Computed values

We ran r2SCAN+U on CsLiV₂Si₄O₁₂ (C2/m) and found that its density is 3.60 g/cm³ and its energy above competing phases is -6 meV/atom.